monoclinic Cs2PbZn2Se4 (space group No. 12) / DFT-PBEsol / m_e* 0.41 m_e
tetragonal CsMnSe2 (space group No. 119) / hybrid DFT (HSE06) / cell volume per atom 31.4 Å³/atom